orthorhombic Er<sub>5</sub>Ni<sub>2</sub>Te<sub>2</sub> (Cmcm) was studied in r2SCAN, where its imaginary part of the interband dielectric function at 3 eV equals 9.1 and its imaginary part of the interband dielectric function at 5 eV equals 9.1.

orthorhombic CrSO<sub>4</sub> (Cmcm) was studied in r2SCAN+U, where its maximum local spin magnetic moment μ<sub>spin</sub> within a sphere equals 3.15 μ_B and its ΔE (lowest non-altermagnetic order minus lowest altermagnetic order) equals -5.5 meV per magnetic atom.

Within r2SCAN, tetragonal LaNi<sub>2</sub>Zn<sub>2</sub> (I4/mmm) is found to have a Ni quadrupolar coupling constant C<sub>Q</sub> (absolute value) of 11.1 MHz, a highest Ni NQR frequency of 5.57 MHz, a V<sub>zz</sub>(Zn) of -0.30 ×10²¹ V/m², an EFG asymmetry (Zn) of 0.00, a Zn quadrupolar coupling constant C<sub>Q</sub> (absolute value) of 0.898 MHz and a highest Zn NQR frequency of 0.269 MHz.

Within r2SCAN, BaSrGaGe (Amm2) is found to have an imaginary part of the interband dielectric function at 3 eV of 13 and an imaginary part of the interband dielectric function at 5 eV of 5.3.

cubic Cs<sub>4</sub>CaU<sub>3</sub>O<sub>12</sub> (Im-3m) was studied in HSE06, where its calculated energy gap equals 3.7 eV.

Within r2SCAN, AgNiPdO4 (Imma) is found to have a Curie temperature (Tc) of 81 K, a T<sub>MF</sub> of 99 K, a Θ<sub>CW</sub> of 99 K and a bandwidth of spin-wave excitations of 81 meV.

Within r2SCAN, tetragonal La<sub>2</sub>Pt<sub>3</sub>AgAl<sub>4</sub> (P-4m2) is found to have a spectral reflectance R(λ) at 450 nm of 53 %, a spectral reflectance R(λ) at 550 nm of 56 %, a spectral reflectance R(λ) at 633 nm of 62 % and a spectral reflectance R(λ) at 650 nm of 63 %.

cubic Ba<sub>2</sub>FeInO<sub>6</sub> (Fm-3m) was studied in r2SCAN, where its mean local plus induced spin moment per Fe atom equals 3.08 μ_B.

Within r2SCAN, RbLiTlF5 (C2/c) is found to have an avg. Bader charge (Rb) of 0.92 e, an avg. Bader charge (Li) of 0.92 e, an avg. Bader charge (Tl) of 1.95 e and an avg. Bader charge (F) of -0.76 e.

orthorhombic MoNi<sub>4</sub>Cu<sub>2</sub> (Cmmm) was studied in r2SCAN, where its magnetic moment per atom equals 0.0 μB per atom.

tetragonal VRuRhGa (P4mm) was studied in r2SCAN, where its spectral reflectance R(λ) at 450 nm equals 56 %, its spectral reflectance R(λ) at 550 nm equals 55 %, its spectral reflectance R(λ) at 633 nm equals 54 % and its spectral reflectance R(λ) at 650 nm equals 54 %.

Within r2SCAN+rVV10, orthorhombic BaLaAuTe<sub>2</sub>Se (Cmcm) is found to have an avg. Bader charge (Ba) of 1.43 e, an avg. Bader charge (La) of 1.76 e, an avg. Bader charge (Au) of -0.33 e, an avg. Bader charge (Te) of -0.94 e and an avg. Bader charge (Se) of -0.97 e.